Computed values

Task: estimate the MS1 result for the (110) surface plane of NiCu$_{2}$Zn$_{3}$ (space group P4/mmm) (3.7 Å thick layer).
Answer: work function 4.3 eV

Q: What does HSEsol give for the (110) surface plane of ordered Mg$_{0.5}$Zn$_{0.5}$Sc (space group P4mm) (4.4 Å thick layer)?
A: The work function is 3.3 eV.

Q: What does HSE06 give for the (100) surface plane of CsIO$_{3}$ (caesium iodate) (space group Pmn2$_{1}$) (13.1 Å thick layer)?
A: The surface energy is 0.2 J/m².

Task: estimate the PBEsol result for neutral V$_{\mathrm{O}}$ in Cs$_{3}$AuO (caesium auride oxide) (space group P6$_{3}$/mmc) (30-atom host supercell, chemical potentials taken from the elemental phases).
Answer: formation energy 3.5 eV

Task: estimate the r2SCAN result for a (001)-oriented slab of TbScGe (~8 Å thick, outermost Tb replaced by Lu).
Answer: work function 2.6 eV

Task: estimate the HSE06 result for the (10-11) surface plane of Sr$_{3}$Bi$_{2}$ (tristrontium dibismuthide) (space group R-3c) (10.4 Å thick layer).
Answer: surface energy 0.5 J/m²

Q: What does HSE06 give for Cd$_{\mathrm{Ag}}$ (site 2 of 2) in LaAg$_{5}$F$_{8}$ (space group I-4m2) (1 of 10 replaced)?
A: The theoretical widest gap near the Fermi level is 2.304 eV and the theoretical gap between filled and empty levels is 0.000 eV.

Task: estimate the r²SCAN+D3(BJ) result for a 2D slab of Hf$_{2}$PtSe$_{4}$Te$_{2}$ (space group Cm) (thickness of 2 layers) (remark: doubtful).
Answer: electron affinity 4.7 eV

Q: What does MACE-MPA-0 (machine-learned potential) give for the (100) surface plane of SrCa$_{2}$Pd$_{2}$ (space group P4/mbm) (3.9 Å thick layer)?
A: The surface energy is 0.6 J/m².

Q: What does r2SCAN give for neutral F$_{\mathrm{i}}$ in LiMnBO$_{3}$ (lithium manganese borate) (space group P-6) (calculated in a cell of 36 atoms) (remark: not the ground state; doubtful: the cell isn't fully relaxed)?
A: The net spin moment of the cell is 29 μB and the largest spin moment on one atom is 4.294 μB.

Q: What does r2SCAN give for S substituting for P (site 1 of 3) in In8P3As2Sb3 (space group Cm) (1 in 9) (remark: doubtful)?
A: The substitution energy is -0.2 eV.

Task: estimate the r²SCAN+rVV10 result for the (10-11) surface of Y2Se3 (space group R-3c) (8.8 Å film) (remark: doubtful: it includes the strain energy of another functional's geometry).
Answer: surface energy 0.4 J/m²

Q: What does MACE-MPA-0 (machine-learned potential) give for Rb4Na2BiAs (space group C2/m)?
A: The bulk modulus is 10 GPa.

Q: What does LDA give for MgY$_{3}$Ag$_{4}$ (space group P4/mmm)?
A: The density of states within about 0.4 eV of the Fermi level is 0.760 states/eV per atom.

Task: estimate the PBEsol+DMFT result for Fe$_{3}$Pt$_{6}$Mn$_{2}$Ni (space group C2/m) (remark: not the ground state).
Answer: largest lasting moment of a d shell in the paramagnet 3.873 μB and largest instantaneous moment of a d shell 3.989 μB

Q: What does PBEsol give for ordered Na$_{1.5}$Li$_{0.5}$CO$_{3}$ (space group P-6m2)?
A: The formation energy is -1.7 eV per atom.